Computed values

DFT (PBE) predicts that the (111) surface of Ag (Fm-3m) (14.0 Å film) (remark: doubtful: it includes the strain energy of another functional's geometry) has a surface energy γ of 0.7 J m-2. Experiment gives Ag (Fm-3m) a mean surface energy of 1.12 J/m² (at the melting point).
hybrid DFT (HSE06) predicts that a 2D sheet of monoclinic ordered W0.5Mo0.5Te2 (Cm) (2 layers) (remark: doubtful) has a CBM depth below vacuum of 3.6 eV.
DFT (PBE) predicts that a sheet of ScBiSb2Te6 (remark: doubtful) has a valence band maximum below the vacuum level of 5.3 eV.
DFT (PBE) predicts that a (001) slab of cotunnite-type calcium difluoride (3.5 Å film) has a valence band maximum below the vacuum level of 9.0 eV. Measurements on CaF2 (Fm-3m) find an ionisation energy of 11.96 eV (printed as work function, counted from valence band top).